Calculated properties

r2SCAN gives rhombohedral RbAmO2F2 [R-3m, No. 166] a magnetic moment per atom of 0.67 Bohr magnetons per atom.
r2SCAN gives the (101) surface of Ti4CuBi2 [I4/mcm] (4.4 Å film) a surface energy σ of 1.31 J m⁻².